DFT results

Pt4SSe7 [P3m1, No. 156], Li(i)⁰, 36-atom host supercell, chemical potentials taken from the elemental phases | r2SCAN+D3(BJ)-ATM | E_f: -1.1 eV